formula  space group  system  theory  electron work function [eV]
VMo2B2  P4/mbm  (101) surface, 6.9 Å film  DFT (LDA)  4.4
ZrNbN  P4/nmm  (100) surface, 6.6 Å film  DFT (r2SCAN)  3.2